DFT results

## orthorhombic lanthanum copper gold germanide (La4CuAu2Ge) (Pmm2)
TM results
remark: doubtful: it includes the strain energy of another functional's geometry
mixing energy relative to La4Au3Ge and La4Cu3Ge in the Pmm2 structure: 6.217 meV/atom